{"compound": "cubic Sn2Co", "space_group": "Fm-3m", "method": "DFT-r2SCAN", "incompressibility [GPa]": 102}
{"compound": "AgHg2InSe4", "space_group": "I-42m", "method": "PET-MAD-S 1.6 (machine-learned potential)", "incompressibility [GPa]": 47}
{"compound": "tetragonal Ti4Se5", "space_group": "I4/m", "method": "GFN1-xTB (tight binding)", "incompressibility [GPa]": 64}
{"compound": "monoclinic NaK2N9", "space_group": "C2/m", "method": "DFT-PBEsol", "incompressibility [GPa]": 20}
{"compound": "rhombohedral Al2B4N5Sb", "space_group": "R3", "method": "DFT-r2SCAN", "incompressibility [GPa]": 177}
{"compound": "NaLiHfF6", "space_group": "P312", "method": "DFT-PBEsol", "incompressibility [GPa]": 50}
{"compound": "orthorhombic Bi4S3O4", "space_group": "Amm2", "method": "SevenNet-l3i5 (machine-learned potential)", "incompressibility [GPa]": 75}
{"compound": "hexagonal Zn2Y", "space_group": "P-62m", "method": "SevenNet-0 (machine-learned potential)", "incompressibility [GPa]": 66}
{"compound": "orthorhombic FeAs2", "space_group": "Pnnm", "system": "at 2 GPa", "method": "DFT-r2SCAN", "incompressibility [GPa]": 161}
{"compound": "Fe3GaN", "space_group": "Pm-3m", "method": "PET-OMAD-S (machine-learned potential)", "incompressibility [GPa]": 249}
{"compound": "orthorhombic ordered CaPd2Si0.5Ge0.5P", "space_group": "Amm2", "method": "DFT-r2SCAN", "incompressibility [GPa]": 114}
{"compound": "La2IrCuC", "space_group": "P4/mmm", "method": "DFT-PBEsol", "incompressibility [GPa]": 105}
{"compound": "tetragonal Hg3Ti2Hf", "space_group": "P4/mmm", "method": "DFT-PBEsol", "incompressibility [GPa]": 127}
{"compound": "tetragonal Cu2IrMg", "space_group": "P4/mmm", "method": "PET-OMat-S (machine-learned potential)", "incompressibility [GPa]": 140}
{"compound": "tetragonal ZnRb2GeSe4", "space_group": "I-42m", "method": "PET-MAD-S 1.6 (machine-learned potential)", "incompressibility [GPa]": 25}
{"compound": "cubic ZnIrTiMg", "space_group": "F-43m", "method": "DFT-HSE06", "incompressibility [GPa]": 148}
{"compound": "trigonal ordered LiBa0.5Sr0.5P", "space_group": "P-3m1", "method": "N12", "incompressibility [GPa]": 44}
{"compound": "monoclinic GaSc2YN4", "space_group": "Pm", "method": "SevenNet-0 (machine-learned potential)", "incompressibility [GPa]": 124}
{"compound": "orthorhombic Ru2Zn3Y", "space_group": "Cmmm", "method": "DFT-HSE06", "incompressibility [GPa]": 128}
{"compound": "orthorhombic ordered Al0.5Ga1.5CO", "space_group": "Fmm2", "method": "HISS", "incompressibility [GPa]": 168}
{"compound": "rhombohedral HgSnCs2Br6", "space_group": "R-3", "method": "MACE-MPA-0+D3(BJ) (machine-learned potential)", "incompressibility [GPa]": 25}
{"compound": "CuCo2Al3", "space_group": "P4/mmm", "method": "DFT-PBEsol", "incompressibility [GPa]": 169}
{"compound": "tetragonal Ga2CoMn3W2", "space_group": "I4mm", "method": "DFT-r2SCAN", "incompressibility [GPa]": 245}
{"compound": "monoclinic ScLu3C2F4", "space_group": "Cm", "method": "SevenNet-l3i5+D3(BJ) (machine-learned potential)", "incompressibility [GPa]": 79}